[r2SCAN ΔSCF on r2SCAN+rVV10 geometries] bare, unpassivated (-111) surface of the monoclinic polymorph of ZrO2, surface Zr atom (bonded to 6 O, and to C of the adsorbate; 1.5 Å below the adsorbate-free surface's top heavy atom) beside intact adsorbed HfCp(NMe2)3, at a coverage of 0.75/nm² (remark: its lab check passed, but had no case like this; less sure for a transition metal in a compound): Zr 3d5/2 binding energy shift relative to the substrate peak = -0.03 eV, initial-state part of BE(Zr 3d5/2) − BE(substrate Zr 3d5/2) = -0.03 eV, final-state contribution to the Zr 3d5/2 core-level shift relative to the substrate peak = 0.00 eV